Q: What does HSE06 give for a neutral Zr-on-Zn antisite in ZrCu9Zn2 (C2/m) (36-atom cell)?
A: The density of states within about 0.4 eV of the Fermi energy is 0.359 states/eV per atom.

Q: What does HSE06 give for the point defect Zr_{Ca} in Sn3AlCa4 (C2/c, #15) (1 in 16)?
A: The density of states within about 0.4 eV of the Fermi energy is 0.244 states/eV per atom.

Q: What does HSEsol give for TaSc2C2 (C2/c, #15)?
A: The density of states within about 0.4 eV of the Fermi energy is 0.286 states/eV per atom.

Q: What does HSE06 give for ordered Ta0.4Nb0.6Ru (P2/m, #10)?
A: The density of states within about 0.4 eV of the Fermi energy is 0.422 states/eV per atom.

Task: estimate the LDA result for Hf3Te2 (I4/mmm, #139).
Answer: density of states within about 0.4 eV of the Fermi energy 0.642 states/eV per atom

Task: estimate the HSE06 result for the neutral point defect V_{W} (next to 6 Ta and 2 Ti) in W6Ta5Ti (C2/m, #12) (24-atom cell).
Answer: density of states within about 0.4 eV of the Fermi energy 0.827 states/eV per atom

Q: What does MVS give for the neutral point defect V_{Ir} (next to 8 Ir and 4 Rh) in RhIr3 (P4/mmm, #123) (32-atom cell)?
A: The density of states within about 0.4 eV of the Fermi energy is 0.971 states/eV per atom.

Task: estimate the r2SCAN-L result for Sn substituting for Co in CoNb3S6 (P6322) (1 in 4).
Answer: density of states within about 0.4 eV of the Fermi energy 0.415 states/eV per atom

Task: estimate the MS-B86bl result for the point defect P_{Te} in In3SbTe2 (P-3m1, #164) (1 in 8).
Answer: density of states within about 0.4 eV of the Fermi energy 0.347 states/eV per atom

Q: What does r²SCAN give for the point defect Sn_{In} (site 2 of 3) in In6Cu6La (C2/m, #12) (1 in 12)?
A: The density of states within about 0.4 eV of the Fermi energy is 0.270 states/eV per atom.

Task: estimate the BEEF-vdW result for the point defect Zr_{La} in OsLaRb2O6 (Fm-3m, #225) (1 in 4).
Answer: density of states within about 0.4 eV of the Fermi energy 0.567 states/eV per atom

Q: What does LDA give for ordered W0.125Mo0.875 (P4/mmm, #123)?
A: The density of states within about 0.4 eV of the Fermi energy is 0.676 states/eV per atom.